Computed values

We ran r²SCAN on FeCo2Pt5 in Cmmm and found that its total magnetic moment per atom is 1.17 μB/atom. When AlMn3B4 in Pmmm ((001) biaxial strain, ε = -2%) is calculated with GGA-PBEsol, the total magnetic moment per atom is 0.26 μB/atom.